Calculated properties

BaPd2CSe (space group P4mm) was studied in SCAN (remark: doubtful: it includes the strain energy of another functional's geometry), where its formation energy from the elements equals -0.24 eV/atom.